Simulation summary

SOGGA predicts that orthorhombic MnCo in Pmma (at a pressure of 2 GPa) has a calculated band gap of 0.00 eV.
In the lab, unstrained ZnTiO3 (R-3) shows a band gap of 3.06 eV. HSE predicts that ilmenite-type ZnTiO3 in R-3 (+2.25% uniaxial strain along [0001]) has a calculated band gap of 4.75 eV.
HSE gives EuMgZnAl in F-43m (at 1.5 GPa) a calculated band gap of 0.00 eV.
GGA-PBEsol predicts that rhombohedral ordered GaP0.8Sb0.2 in R3m (at a pressure of 4.5 GPa) has a calculated band gap of 0.00 eV.
HSE gives orthorhombic Cs2Y2MgZnSe6 in Amm2 a calculated band gap of 3.26 eV.
HSE gives cubic PtN2 (platinum pernitride) in Pa-3 ((001) biaxial strain, ε∥ = +2.4%, ε⊥ = 0) a calculated band gap of 1.83 eV.
DD-r2SCANH gives triclinic CsPOBrCl3 in P1 a calculated band gap of 5.95 eV.
optB88-vdW gives orthorhombic ScGeNO2 in Imma a calculated band gap of 1.09 eV.
HISS gives orthorhombic Ba3ZnO4 in Cmmm a calculated band gap of 3.31 eV.
r2SCANh gives monoclinic Zr3TiN4O2 in Cm a calculated band gap of 2.28 eV.
r²SCAN gives hexagonal TaW2N3 in P63mc a calculated band gap of 0.00 eV.
PBEsol0+SOC gives Zn7Se2Te5 in R3m a calculated band gap of 1.81 eV.